DFT results

When tetrakis(dimethylamido)hafnium adsorbed on a full inhibitor layer of butanoic acid (bound by nPrCOOH + OH* → C4H7O2* + H2O; 3.4 per nm²), less one molecule per cell, on amorphous SiO2 with 4.1 OH per nm² (1.45 nm² cell) is calculated with HSE06-D3(BJ)//r2SCAN+rVV10 (remark: not checked against measurements; one patch of a glass that a learned potential made; the slab has a lower form), the molecular adsorption energy (negative if bound) is -0.91 eV.
We ran r2SCAN ΔSCF on r2SCAN+rVV10 geometries on a surface Ti atom (bonded to H and 7 Si, and to Si of the adsorbate; 0.1 Å above the adsorbate-free surface's top heavy atom) beside intact adsorbed SiH4 on clean (001) face of TiSi2 in the C54 structure (at a coverage of 0.64/nm²) (remark: its lab check passed, but had no case like this; the thin slab distorts; the surface is metastable, as it has a lower form) and found that its core-level Ti 2p3/2 binding-energy shift (relative to the substrate's own line) is 0.54 eV, its initial-state part of the Ti 2p3/2 shift (relative to the substrate's own line) is 0.78 eV and its final-state (screening) part of the Ti 2p3/2 shift (relative to the substrate's own line) is -0.24 eV.
We ran r2SCAN+rVV10 on a B atom (in B2H5; bonded to 3 H and B, and to Ni and Al of the surface) of reacted B2H6 (split into B2H5 (on Al and Ni) and H (on Ni)) on clean (110)-oriented NiAl surface (at a coverage of 1.08/nm²) (remark: other products may be lower) and found that its shortest bond length B-H is 1.20 Å, its longest bond length B-H is 1.35 Å, its bond length B-B is 1.79 Å, its bond length B-Ni (to the surface) is 2.09 Å, its bond length B-Al (to the surface) is 2.32 Å and its height above the adsorbate-free surface's top heavy atom is 1.8 Å.
We ran DFT (r2SCAN) on a one-monolayer-thick SnS nanosheet adopting the SnS structure type (ε_biaxial = +1%, nonpolar geometry using the polar state's lattice vectors) (remark: not checked against measurements) and found that its energy relative to the polar form is 270.24 meV per 4-atom cell.